Calculated properties

r2SCAN meta-GGA predicts that GaAl2B2N5 [Imm2] has a lowest ω_opt(Γ) (< 0 if imaginary) of 183.3 1/cm, a lattice thermal conductivity (κ_xx + κ_yy + κ_zz)/3 at 300 K of 45.33 W/(m·K) and a Tr(κ_L)/3 at 300 K with zero isotopic mass variance of 47.05 W/(m·K). DFT (PBEsol) gives Pd2CuAl3 [P-3m1] a lowest ω_opt(Γ) (< 0 if imaginary) of 90.35 1/cm. DFT (PBEsol) predicts that In2BiSbS6 [Pmn2_1] (-0.75% biaxial strain in the (100) plane) has a lowest ω_opt(Γ) (< 0 if imaginary) of 21.50 1/cm. rVV10 gives Sc3AsS2Se4 [Cm] (+0.75% uniaxial strain along [010]) a lowest ω_opt(Γ) (< 0 if imaginary) of 60.05 1/cm. DFT-LDA predicts that YRhTe [F-43m] has a lowest ω_opt(Γ) (< 0 if imaginary) of 150.4 1/cm. PET-MAD-S 1.6 (machine-learned potential) gives Mo2Al3 [P4/m] a lowest ω_opt(Γ) (< 0 if imaginary) of 143.3 1/cm. r2SCAN meta-GGA gives Cs2PdH4 [P4_2/mnm] (+3.6% uniaxial strain along [001]) a lowest ω_opt(Γ) (< 0 if imaginary) of 31.46 1/cm, an average high-frequency dielectric constant of 2.757, a n_∞ (orientational average) of 1.661 and a birefringence (n_e − n_o) of 0.019. r2SCAN meta-GGA gives orthorhombic potassium cyanide [Pmmn] a lowest ω_opt(Γ) (< 0 if imaginary) of 57.37 1/cm, an average high-frequency dielectric constant of 2.026 and a n_∞ (orientational average) of 1.423. In the lab, KCN (cubic, Fm-3m) shows a refractive index of 1.41 (at 589 nm). MACE-MPA-0 (machine-learned potential) gives ordered MgBiS2Br0.5Cl0.5 [Cm] a lowest ω_opt(Γ) (< 0 if imaginary) of 41.52 1/cm. DFT-LDA gives PbO2 (lead dioxide) [I4_1/amd] (-3% biaxial strain in the (100) plane) a lowest ω_opt(Γ) (< 0 if imaginary) of -53.47 1/cm. PET-OMat-S (machine-learned potential) predicts that NbW3VC5 [P3m1] has a lowest ω_opt(Γ) (< 0 if imaginary) of 82.15 1/cm. SevenNet-0 (machine-learned potential) gives CrRh4 [I4/m] a lowest ω_opt(Γ) (< 0 if imaginary) of 107.1 1/cm. DFT (PBEsol) gives Ti2V2CN3 [Imm2] a lowest ω_opt(Γ) (< 0 if imaginary) of 200.0 1/cm. r2SCAN meta-GGA predicts that Ca2V2O7 (calcium pyrovanadate) [P-1] (+1.5% uniaxial strain along [010]) has a lowest ω_opt(Γ) (< 0 if imaginary) of 66.68 1/cm, an average high-frequency dielectric constant of 3.752 and a n_∞ (orientational average) of 1.937. DFT (PBEsol) predicts that Co2ZnSi2 [P4/mbm] has a lowest ω_opt(Γ) (< 0 if imaginary) of -28.02 1/cm. HSE06+D3(BJ) gives Zr2TiS3H3I3 [Cm] (on the lattice of Zr2TiS3H3Br3) a lowest ω_opt(Γ) (< 0 if imaginary) of 125.4 1/cm. HSE06 hybrid DFT predicts that RbMg4Sb3 [P4/mmm] (at 2 GPa) has a lowest ω_opt(Γ) (< 0 if imaginary) of 54.33 1/cm. MACE-MPA-0 (machine-learned potential) gives Ti4Zn [I4/mmm] (-1.2% biaxial strain in the (100) plane) a lowest ω_opt(Γ) (< 0 if imaginary) of 110.9 1/cm. PET-OMAD-S (machine-learned potential) gives Sn7S5Se2 [R-3m] a lowest ω_opt(Γ) (< 0 if imaginary) of 26.47 1/cm. r2SCAN meta-GGA predicts that SnGeSi [C2/m] (-1.6% biaxial strain in the (100) plane) has a lowest ω_opt(Γ) (< 0 if imaginary) of 58.76 1/cm. DFT (PBEsol) predicts that Rh2Ni2Mg3In [Fmmm] (+1.5% biaxial strain in the (100) plane) has a lowest ω_opt(Γ) (< 0 if imaginary) of 66.54 1/cm. SevenNet-l3i5 (machine-learned potential) predicts that Mo2Zn [P-3m1] has a lowest ω_opt(Γ) (< 0 if imaginary) of 121.7 1/cm. HSE06 hybrid DFT predicts that OsPt5 [Cmmm] has a lowest ω_opt(Γ) (< 0 if imaginary) of 96.58 1/cm. PET-OMat-S (machine-learned potential) predicts that HfTi2N2 [Immm] (at 10 GPa) has a lowest ω_opt(Γ) (< 0 if imaginary) of 120.8 1/cm. PET-OMat-S (machine-learned potential) gives SrYAu2Ga2 [P-3m1] a lowest ω_opt(Γ) (< 0 if imaginary) of 61.86 1/cm. BEEF-vdW gives ZrTiTe4Br4 [C2] a lowest ω_opt(Γ) (< 0 if imaginary) of 40.05 1/cm. r2SCAN meta-GGA gives Nb3W2Mo [P2/m] (+2.25% uniaxial strain along [001], other dimensions held) a lowest ω_opt(Γ) (< 0 if imaginary) of 102.4 1/cm. PET-OMAD-S (machine-learned potential) predicts that AgMgCuS2 [Pccm] (at 1.5 GPa) has a lowest ω_opt(Γ) (< 0 if imaginary) of 29.09 1/cm. DFT (PBEsol) gives CdSe [Fm-3m] (+2% biaxial strain in the (001) plane, other dimensions held) a lowest ω_opt(Γ) (< 0 if imaginary) of 68.09 1/cm. PET-MAD-S 1.6 (machine-learned potential) gives CuPSe [Pnma] (remark: metallic, and in good metals electrons carry most of the heat; the lattice part leaves out scattering by electrons, so may be too high) a lowest ω_opt(Γ) (< 0 if imaginary) of 46.04 1/cm, a lattice thermal conductivity (κ_xx + κ_yy + κ_zz)/3 at 300 K of 7.138 W/(m·K) and a Tr(κ_L)/3 at 300 K with zero isotopic mass variance of 7.223 W/(m·K). r2SCAN meta-GGA predicts that ordered AgAlS0.5Se1.5 [C2] has a lowest ω_opt(Γ) (< 0 if imaginary) of 26.25 1/cm, an average high-frequency dielectric constant of 5.898 and a n_∞ (orientational average) of 2.429. DFT (PBEsol) predicts that BaRh3Ge2 [P6/mmm] has a lowest ω_opt(Γ) (< 0 if imaginary) of 57.59 1/cm.